HfSeTe (P3m1), sheet, 1 layer; PBE+D3(BJ); work function: 4.7 eV
C$_{4}$Nb$_{3}$Ta (Pm$\bar{3}$m); DFT (r2SCAN); density: 9.399 g/cm³; mean distance to the nearest neighbour: 2.238 Å; lattice constant a: 4.476 Å; mean distance from Ta to its 6 nearest neighbours: 2.238 Å; mean distance from Nb to its 6 nearest neighbours: 2.238 Å
Co$_{4}$MoTa (F$\bar{4}$3m); DFT (PBE); density of states within about 0.4 eV of the Fermi level: 1.615 states/eV per atom
Ni$_{3}$Si (trinickel silicide) (P4/mmm), neutral missing Ni atom (site 1 of 2), in-plane strain: +2% biaxial, plane: (001), cell size: 32 atoms, μ_Si at the Si-rich limit; MACE-MPA-0 (machine-learned potential); formation energy: 0.8 eV
LaRhSi3 (I4mm), (100) surface, 12.7 Å film; DFT (r2SCAN); work function: 3.9 eV
MoTaW (Amm2); DFT (r2SCAN); lattice constant a: 3.204 Å; lattice constant b: 4.530 Å; lattice constant c: 13.60 Å; density: 15.50 g/cm³; mean distance to the nearest neighbour: 2.758 Å; shortest distance between two atoms: 2.742 Å
BaSr, film with its surfaces parallel to the (010) planes, approx. thickness: 13 Å, orientation: {110} (parent cubic basis), substitution: K for outermost Ba; DFT (PBE); density of states within about 0.2 eV of the Fermi level: 1.167 states/eV per atom
In$_{2}$PSb (P3m1); PET-OMAD-S (machine-learned potential); bulk modulus: 50 GPa
BC8 germanium (110), 9.8 Å slab, dangling bonds saturated with H; DFT (r2SCAN); ionization potential: 4.4 eV
MgCuO₂ (I4₁/amd); DFT (PBE); density of states within about 0.4 eV of the Fermi level: 0.339 states/eV per atom
Pd$_{3}$PtSi$_{4}$Zr$_{4}$ (Pm), vanadium atom occupying a Zr lattice site (site 2 of 4), site fraction 1/8; AM05 (remark: doubtful: it includes the strain energy of another functional's geometry); substitution energy: 1.9 eV
lautite (CuAsS) (Pnma); DFT (PBE); density of states within about 0.4 eV of the Fermi level: 0.079 states/eV per atom
α-tin (001), 9.8 Å slab, dangling bonds saturated with H; DFT (PBEsol); distance between the film's outermost nuclei other than H: 8.040 Å; shortest distance between two atoms other than H: 2.806 Å
Mg$_{4}$RbSb$_{4}$Y (P2/m); DFT (PBE); volume: 30 Å³/atom
GaAl2InO6 (Pm); rSCAN; calculated band gap: 3.2 eV
GeHfO$_{8}$SiSn (Imm2); HSEsol; calculated band gap: 3.4 eV